Calculated properties

r2SCAN+rVV10 predicts that an O atom (bonded to Si and Ge of the surface) of reacted RuO4 (split into O2Ru (on Ge and Si), O (on Ge and Si) and O (on Si)) on chlorine-passivated Si0.5Ge0.5(100)-2×1 surface (one Cl on each dimer atom) (coverage 0.82 per nm²) (remark: one random arrangement of the alloy; other products may be lower) has a bond length O-Si (to the surface) of 1.62 Å, a bond length O-Ge (to the surface) of 1.80 Å and a height above the adsorbate-free surface's top heavy atom of -1.4 Å.